{"formula": "BiPd2Te3", "sg": "P-3m1", "case": "(10-11) surface", "xc": "r2SCAN+rVV10", "E_surf [J m⁻²]": 0.6}
{"formula": "Pr4CoSn8(112)", "sg": "Pmm2", "xc": "DFT (r2SCAN)", "E_surf [J m⁻²]": 0.9}